the SiH3(NiPr2) + bare rutile SnO2(110) system (non-dissociative adsorption, θ = 0.78 nm⁻²) was studied in r2SCAN+rVV10 (remark: at best metastable, as a reacted form is lower in r2SCAN+rVV10), where its minimum H-Sn distance between adsorbate H and surface Sn equals 1.94 Å, its largest change in d(Si–H) from the free to the adsorbed molecule equals 0.082 Å, its largest change in d(Si–N) from the free to the adsorbed molecule equals -0.020 Å and its largest change in d(C–N) from the free to the adsorbed molecule equals 0.013 Å.